{"formula": "α-cristobalite SiO2(101) with 4.9 single silanols per nm²", "case": "C atom (in a molecule with no bond to the surface; bonded to H, 2 C and Co; one of 5 alike) of intact adsorbed CoCp(CO)2, coverage 0.61 per nm²", "xc": "r2SCAN ΔSCF on r2SCAN+rVV10 geometries", "remark": "not checked against measurements", "core-level C 1s binding-energy shift (relative to C bonded to H, 2 C and Co in gaseous CoCp(CO)2) [eV]": 0.05, "initial-state part of the C 1s shift (relative to C bonded to H, 2 C and Co in gaseous CoCp(CO)2) [eV]": 0.71}
{"formula": "hydroxylated monoclinic HfO2(-111), with 2.3 terminal OH and 2.3 bridging OH per nm²", "case": "band of the antisymmetric Hf-O stretch of O bonded to two Hf and Ru (mixed with the antisymmetric Hf-O stretch of O bonded to three Hf and Ru; Ru-C stretch of CH bonded to two C and Ru; one mode per cell) at the reacting site after the step O-H* + RuCp2 → O-Ru(C5H5)* + CpH, 1.3 nm² cell", "xc": "PBEsol", "remark": "the product may have lower forms", "mean bond distance of the stretching bonds [Å]": 2.062}
{"formula": "heavily lead-doped GaAs (F-43m, 1.4×10²¹ dopant atoms/cm³ on 6.25% of the gallium sites)", "case": "neutral dopants arranged periodically, fixed undoped r2SCAN cell, without spin-orbit interaction", "xc": "TASK on r2SCAN geometries", "remark": "not checked against measurements; its carriers are neither clearly free nor bound", "calculated mean energy of the in-gap dopant band (majority spin, VBM = 0) [eV]": 1.25, "calculated in-gap impurity band minimum above the VBM (majority spin) [eV]": 0.71, "calculated majority-spin in-gap impurity band maximum above the valence band edge [eV]": 1.38, "occupancy of the majority-spin in-gap impurity band [%]": 92, "dopant (Pb) contribution to the spin-majority defect band in the gap [%]": 27, "contribution of the atoms neighboring Pb to the majority-spin in-gap impurity band [%]": 48}
{"formula": "the aqueous cleavage of the Ti-O bond of Ti(OH)3-OTi(OH)3 (a cluster model of TiO2) by HF2⁻", "case": "1 further explicit water, etchant at 1 mol/L, a path on which the metal first binds the new group", "xc": "ωB97M-V/SMD//B3LYP-D4", "remark": "this method missed its lab check; includes the metal's uptake of water; the metal may hold too few waters; with so few waters the separated reactants lie too high, so the etchant seems too reactive; forms with a further bridge, which can be much lower, were left out", "Gibbs free energy of the product complex relative to the separated reactants at 25 °C [kJ mol⁻¹]": -31.6}
{"formula": "zincblende aluminum antimonide", "case": "point defect Re_Al", "xc": "DD-RSH-CAM", "maximum stable charge state [e]": 1, "lowest charge state that is stable [e]": -1}
{"formula": "silicon outdiffusion at the platinum (111) surface", "case": "θ_Si = 2.1 nm⁻², IS: lowest subsurface minimum at depth ≤ 2.15 Å, FS: lowest on-surface minimum", "xc": "RPBE + harmonic transition-state theory on rescaled rev-vdW-DF2 geometries and vibrations", "remark": "not checked against measurements; metastable, as a structure with a displaced host atom lies lower; a lower route may have been missed; a lower minimum on the inner side makes the barrier from there higher; the saddle leads to a state with a displaced host atom", "log₁₀(k/s⁻¹) at 200 °C": 7.0, "log₁₀(k/s⁻¹) at 300 °C": 8.1, "log₁₀(k/s⁻¹) at 400 °C": 8.8}
{"formula": "amorphous In-Ga-Zn oxide (In:Ga:Zn = 1:4:1)", "case": "O atom (neighbours Ga at 1.83 Å (which has 4 O), Ga at 1.88 Å (5 O), Ga at 1.95 Å (5 O)), defect-free, quenched sample 4, 1 eV broadening, energy scale calibrated to ZnO's measured peak", "xc": "r2SCAN with a full core hole", "remark": "such values missed their lab check; a learned potential made the glass", "E_onset (O K-edge, σ = 0.25 Mb) [eV]": 532.53, "centre of gravity of the oxygen K-edge X-ray absorption spectrum over 528–548 eV [eV]": 539.42, "oxygen K-edge absorption peak energy (1st of 2 peaks) [eV]": 533.9, "O K-edge XAS peak position (peak 2 of 2) [eV]": 539.5}
{"formula": "bare, unpassivated (10-10) AlN", "case": "surface Al atom (bonded to 3 N, and to C of the adsorbate; 0.1 Å above the adsorbate-free surface's top heavy atom) beside the adsorbed product of the step ZnEt2 → ZnEt* + Et*, at a coverage of 1.08/nm²", "xc": "HSE06 ΔSCF on r2SCAN+rVV10 geometries", "remark": "its lab check passed, but had no case like this; the product may have lower forms", "Al 2p3/2 chemical shift referenced to the substrate's own Al 2p3/2 line [eV]": 0.02}
{"formula": "the reaction CCCHCHCO* → CHCHCC* + CO* on Ir(100)", "xc": "rev-vdW-DF2", "remark": "this method missed its lab check", "activation barrier relative to the adsorbed reactant [eV]": 0.36}
{"formula": "β-Si3N4", "sg": "P63/m", "case": "interstitial Fe, neutral, 2 unpaired electrons, 1e20 defects/cm³", "xc": "r2SCAN + T-matrix and Boltzmann transport", "remark": "this method missed its lab check; leaves out scattering by the defect's spin or reorientation; this method makes the pure crystal's conductivity far too high; rough, as an atom is too loosely held to be harmonic", "mean defect scattering rate of 2 THz phonons [ns⁻¹]": 180, "mean defect scattering rate of 3 THz phonons [ns⁻¹]": 2.8, "mean defect scattering rate of 4 THz phonons [ns⁻¹]": 4.2, "mean defect scattering rate of 6 THz phonons [ns⁻¹]": 18, "mean defect scattering rate of 8 THz phonons [ns⁻¹]": 110, "mean defect scattering rate of 12 THz phonons [ns⁻¹]": 100}
{"formula": "F-covered Si(111) at 15.6 F atoms/nm², starting from the clean (2×2) reconstruction with adatoms and rest atoms", "case": "removal of one surface atom as SiF3(g), in-plane supercell area: 1.53 nm2", "xc": "rev-vdW-DF2//r2SCAN+rVV10", "remark": "not checked against measurements; a rebuilt layer, which a real surface needn't reach; an upper bound", "E_removal (easiest site found, any ligands from the surface) [eV]": 2.98}
{"formula": "OH adsorbed on diamond(111), with one H on each top C atom", "case": "coverage 1.14 per nm², reacted: OH2 (with H from the surface, unbound)", "xc": "r2SCAN+rVV10", "nonlocal vdW term of the adsorption energy [eV]": -0.07}
{"formula": "the aqueous cleavage of the Si-O bond of Si(OH)3-OAl(OH)2(H2O) (a cluster model of a silicate of Al) by HF with H3O⁺", "case": "3 further explicit waters, etchant at 1 mol/L, its parts already together, associative path", "xc": "ωB97M-V/SMD//B3LYP-D4", "remark": "this method missed its lab check; includes the metal's uptake of water; the metal may hold too few waters; forms with a further bridge, which can be much lower, were left out", "electronic complexation energy (reactant complex minus separated reactants) [kJ mol⁻¹]": -155.2, "electronic energy change from the separated reactants to the first transition state (forming the Si-F bond) [kJ mol⁻¹]": -113.8, "electronic energy ΔE of the first intermediate (an adduct) with the separated reactants as zero [kJ mol⁻¹]": -127.1, "ΔE_elec of transition state TS2 (2-fold H transfer) vs. separated reactants [kJ mol⁻¹]": -98.9, "electronic energy ΔE of intermediate 2 (adduct) referenced to the free reactants [kJ mol⁻¹]": -150.7}
{"formula": "Ni(CO)4* → Ni(CO)3* + CO* step on Si-terminated NiSi2(111) already holding 2.6 N(CH3)2* per nm²", "case": "periodic surface cell of 1.15 square nanometres", "xc": "r2SCAN+rVV10//rev-vdW-DF2", "remark": "the same calculation in rev-vdW-DF2 missed its lab check on clean surfaces' barriers; it binds differently on the clean surface", "transition-state destabilization relative to the clean surface, both energies referenced to the gas (positive = less stable) [eV]": 0.26}
{"formula": "silicon carbodiimide nitride", "sg": "Aea2", "case": "point defect La_Si", "xc": "DD-RSH-CAM", "remark": "less sure for a partly filled d or f shell; this method missed its lab check", "transition level ε(+/3+) measured from the VBM [eV]": 1.08, "transition level ε(+/3+) measured down from the CBM [eV]": 6.38, "transition level ε(0/+) measured from the VBM [eV]": 1.37, "transition level ε(0/+) measured down from the CBM [eV]": 6.09}
{"formula": "magnesium oxide", "sg": "Fm-3m", "case": "N_O–H_i center, charge +1, spin 1/2, about Cs symmetry, nucleus: O with 6 Mg at 2.05 to 2.12 Å, 3.0 Å from the atom with the most spin, mean of 2 alike", "xc": "r2SCAN on HSE06 geometries", "quadrupolar coupling constant χ of oxygen-17 [MHz]": -0.25, "∫(ρ↑ − ρ↓) dV over the atom's Voronoi cell [electrons]": 0.014}
{"formula": "amorphous In-Ga oxide (In:Ga = 1:1)", "case": "metal atom (of those within 4 Å) whose 1s level changes most at interstitial H (charge +1)", "xc": "r2SCAN ΔSCF", "remark": "not checked against measurements; a learned potential made the glass; some sites include a lasting rearrangement of the glass", "site-to-site variation (1σ) in the Ga 2p core-level shift across the 13 sites where the atom in question is Ga [eV]": 0.27, "site-to-site variation (1σ) in the In 3d core-level shift across the 19 sites where the atom in question is In [eV]": 0.25}
{"formula": "H3PO4-mediated water attack that cleaves the Si–O bond of Si(CH3)2(OH)-OH (a molecular model of a low-κ organosilicate) in aqueous solution", "case": "adduct-free direct pathway, 1 M etchant, 3 added explicit waters", "xc": "LC-ωPBE-D3(BJ)/SMD//B3LYP-D4", "remark": "this method missed its lab check", "Gibbs free energy barrier at 25 °C (largest rise from the reactants or any preceding minimum) [kJ mol⁻¹]": 86.8, "log₁₀(k_TST/s⁻¹) per bond (25 °C, [etchant] = 1 M)": -2.4}
{"formula": "the gas-phase abstraction Nb(CH3O)5 + OH → Nb(CH3O)4(HCHO) + H2O", "xc": "ωB97X-D3(BJ)", "activation entropy at 298 K and 1 bar relative to the separated reactants on the doublet surface [J/(mol K)]": -159.1, "ZPE correction to the doublet barrier height measured from the isolated reactants [kJ mol⁻¹]": 0.3}
{"formula": "bare Ru(0001)", "case": "gain peak (mostly the symmetric C-H stretch of CH3 bonded to Al) in the infrared difference spectrum (after less before, reacting groups only, field normal to the surface, 20 cm-1 line width) of the step AlMe3 → AlMe2* + Me*, 1.0 nm² cell", "xc": "r2SCAN+rVV10", "remark": "not checked against measurements; the product may have lower forms", "IR intensity gain per cell, expressed as a single line of equal peak height [km/mol]": 6.4}
{"formula": "gas-phase dissociative ionization e⁻ + VPhCl3 → VPhCl2⁺ (rearranged) + Cl + 2 e⁻", "xc": "PBE0-D3(BJ)//ωB97X-D3(BJ)", "remark": "not checked against measurements", "reaction threshold energy from thermochemistry at 0 K [eV]": 11.28}
{"formula": "an O vacancy with added N near the interface of amorphous Al2O3 on amorphous In3GaZn2O8", "case": "0.4 Å into the amorphous Al2O3 from interface 2", "xc": "r2SCAN", "remark": "one site in one model; includes a wider rearrangement of the stack; an unsure charge correction; the same calculation in HSE06 missed its lab check", "thermodynamic charge-state transition energy (+5/+4) measured from the valence band top of amorphous In3GaZn2O8 [eV]": 0.29}
{"formula": "an O vacancy with added H near the interface of orthorhombic Hf0.5Zr0.5O2(100) on amorphous Al2O3", "case": "0.0 Å into the amorphous Al2O3 from interface 1", "xc": "HSE06", "remark": "one site in one model; the passivant doesn't stay bonded at the defect; its depth differs with its charge", "net spin magnetic moment in charge state +2 [Bohr magnetons]": 1, "shortest bond distance from the H atom, to a neighbouring O, charge state +2 [Å]": 0.984, "IAO partial charge on H (charge state +2) [e]": 0.40, "peak single-atom spin from Hirshfeld population analysis, on Hf, in the +2 charge state [Bohr magnetons]": 0.40}
{"formula": "amorphous GaZnO_x (Ga/Zn = 1/1)", "case": "Zn atom (bonded to 4 O; 3.02 Å from the defect) at interstitial H (charge +1; as a hydroxyl; nearest metals Zn at 2.4 Å, Zn at 2.5 Å, Zn at 2.5 Å, Ga at 3.0 Å and Zn at 3.0 Å)", "xc": "HSE06 on r2SCAN geometries", "remark": "such values missed their lab check; a learned potential made the glass", "⁶⁷Zn NQCC (C_Q) [MHz]": 23.4}